Simulation summary

- tetragonal ordered NaBeAs$_{0.75}$P$_{0.25}$ [I4mm, #107]: r²SCAN mean electronic dielectric constant ε$_∞$ 7.143, direction-averaged n(0) 2.673
- triclinic ordered LiVSe$_{2.5}$S$_{0.5}$ [P1, #1]: GGA-PBEsol (remark: doubtful: it relaxed to a cell whose proportions differ from the given one's by over 8%) mean electronic dielectric constant ε$_∞$ 9.094, direction-averaged n(0) 3.016
- tetragonal Zn$_5$Tl$_2$S$_8$ [I-4m2, #119]: GGA-PBEsol (remark: doubtful) mean electronic dielectric constant ε$_∞$ 7.868, average κ$_L$ at 300 K 5.441 W/mK, κ$_{ph}$(300 K) perpendicular to the c axis 5.167 W/mK, κ$_L$,c(300 K) 5.988 W/mK, lattice thermal conductivity (κ$_{xx}$ + κ$_{yy}$ + κ$_{zz}$)/3 at 300 K with one isotope per element 5.549 W/mK, direction-averaged n(0) 2.805
- rhombohedral CdAlPS [R3m, #160]: AK13 mean electronic dielectric constant ε$_∞$ 5.538, direction-averaged n(0) 2.353
- rhombohedral CsBrF$_2$ [R-3m, #166]: LDA mean electronic dielectric constant ε$_∞$ 2.729, direction-averaged n(0) 1.652, extraordinary minus ordinary refractive index 0.217
- tetragonal Cd$_2$GeSe$_4$ [I-42m, #121]: r²SCAN+D3(BJ)-ATM mean electronic dielectric constant ε$_∞$ 6.141, direction-averaged n(0) 2.478
- trigonal HfTi$_2$SiC$_4$ [P3m1, #156], +0.8% isotropic strain within the (0001) plane: r²SCAN (remark: doubtful) mean electronic dielectric constant ε$_∞$ 14.12, direction-averaged n(0) 3.758
- ScO2 [C2/m]: r²SCAN mean electronic dielectric constant ε$_∞$ 4.474, direction-averaged n(0) 2.115
- triclinic Cs$_2$Sb$_2$OTe$_3$ [P1, #1]: r²SCAN (remark: doubtful: differences from other cells or methods may come from unequal k-meshes, smearings or other settings) mean electronic dielectric constant ε$_∞$ 6.058
- tetragonal RbNa$_2$TaSe$_4$ [I-42m, #121]: GGA-PBEsol mean electronic dielectric constant ε$_∞$ 4.431, direction-averaged n(0) 2.105, extraordinary minus ordinary refractive index 0.019
- LaAg2InO4 [P-3m1]: GGA-PBEsol (remark: doubtful) mean electronic dielectric constant ε$_∞$ 5.507, direction-averaged n(0) 2.347
- Mg2In2O5 [R3m], +3% uniaxial strain along [0001]: r²SCAN+D3(BJ) mean electronic dielectric constant ε$_∞$ 3.661, direction-averaged n(0) 1.913, extraordinary minus ordinary refractive index -0.050
- Ba2AgAuO4 [C2/m]: r²SCAN (remark: doubtful) mean electronic dielectric constant ε$_∞$ 6.775, direction-averaged n(0) 2.603
- tetragonal K$_2$TlInCl$_8$ [I-4, #82]: r²SCAN+D3(BJ)-ATM mean electronic dielectric constant ε$_∞$ 2.749, direction-averaged n(0) 1.658, extraordinary minus ordinary refractive index -0.011
- InGaSb2O8 [P-1]: r²SCAN+D3(BJ) mean electronic dielectric constant ε$_∞$ 4.110, direction-averaged n(0) 2.027
- orthorhombic ordered Ba$_{0.5}$Sr$_{0.5}$HN [Amm2, #38]: GGA-PBEsol (remark: doubtful) mean electronic dielectric constant ε$_∞$ 4.700, direction-averaged n(0) 2.168
- Pb3MoO6 [R-3]: GGA-PBEsol (remark: doubtful) mean electronic dielectric constant ε$_∞$ 8.980, direction-averaged n(0) 2.997
- monoclinic In$_2$SSe$_2$ [Cc, #9]: GGA-PBEsol (remark: doubtful) mean electronic dielectric constant ε$_∞$ 7.449, direction-averaged n(0) 2.729
- tetragonal AuZn$_2$AlTe$_4$ [I-42m, #121]: GGA-PBEsol (remark: doubtful) mean electronic dielectric constant ε$_∞$ 10.76, κ$_L$,c(300 K) 2.057 W/mK, direction-averaged n(0) 3.280
- orthorhombic ZnSiO$_3$ [Ibam, #72]: GGA-PBEsol mean electronic dielectric constant ε$_∞$ 2.724, direction-averaged n(0) 1.650; vs experiment: ZnSiO3 (amorphous): refractive index = 1.65 (at 589 nm)
- cubic Sr$_3$PbS$_4$ [Pm-3m, #221]: GGA-PBEsol mean electronic dielectric constant ε$_∞$ 7.748, direction-averaged n(0) 2.784, extraordinary minus ordinary refractive index 0.000
- tetragonal ordered Cd$_{0.5}$Zn$_{0.5}$SiAs$_2$ [I-4, #82]: GGA-PBEsol (remark: doubtful) mean electronic dielectric constant ε$_∞$ 13.57, direction-averaged n(0) 3.684
- tetragonal PbZn$_3$O$_4$ [P-4m2, #115]: BLYP (remark: doubtful) mean electronic dielectric constant ε$_∞$ 5.986, direction-averaged n(0) 2.447
- rhombohedral ordered CdPbS$_{1.5}$Te$_{0.5}$ [R3m, #160]: GGA-PBEsol (remark: doubtful) mean electronic dielectric constant ε$_∞$ 7.650, direction-averaged n(0) 2.766
- monoclinic CsKLi$_2$ZrSe$_4$ [P2, #3]: r²SCAN+D3(BJ)-ATM mean electronic dielectric constant ε$_∞$ 3.779, direction-averaged n(0) 1.944
- cubic LiYRhSb [F-43m, #216]: GGA-PBEsol (remark: doubtful) mean electronic dielectric constant ε$_∞$ 18.63, direction-averaged n(0) 4.316
- tetragonal AlB$_2$N$_2$P [I-4m2, #119]: GGA-PBEsol (remark: doubtful) mean electronic dielectric constant ε$_∞$ 7.411, direction-averaged n(0) 2.722
- scheelite-type LuVO$_4$, -1% isotropic strain within the (110) plane: r²SCAN+D3(BJ)-ATM mean electronic dielectric constant ε$_∞$ 4.888, direction-averaged n(0) 2.211
- tetragonal CsNaHgS$_2$ [I-4m2, #119]: GGA-PBEsol (remark: doubtful) mean electronic dielectric constant ε$_∞$ 5.938, direction-averaged n(0) 2.437
- triclinic ordered In$_{0.5}$Al$_{0.25}$Ga$_{0.25}$Se [P1, #1]: r²SCAN+D4 mean electronic dielectric constant ε$_∞$ 8.639, direction-averaged n(0) 2.939
- zinc-blende BeS [F-43m, #216]: AM05 mean electronic dielectric constant ε$_∞$ 5.348, direction-averaged n(0) 2.313, extraordinary minus ordinary refractive index 0.000
- NbLuS2O2 [C2, #5]: r²SCAN (remark: doubtful) mean electronic dielectric constant ε$_∞$ 8.029, direction-averaged n(0) 2.834